Computed values

wurtzite GaN with Y on 33.3% of the cation sites, (0001) film at -2% biaxial strain, one quasi-random Ga32Y16N48 cell | GGA-PBEsol (remark: not checked against measurements) | low-frequency dielectric constant for E ⊥ c, clamped cell: 12.02 | static relative permittivity εr along c at constant strain: 14.35
wurtzite Al₀.₆₇Sc₀.₃₃N co-doped with Ca on 4.17% of cation sites and O on 4.17% of anion sites, stress-free, one quasi-random Al30Sc16Ca2N46O2 cell | GGA-PBEsol | low-frequency dielectric constant for E ⊥ c, clamped cell: 10.14 | static relative permittivity εr along c at constant strain: 15.61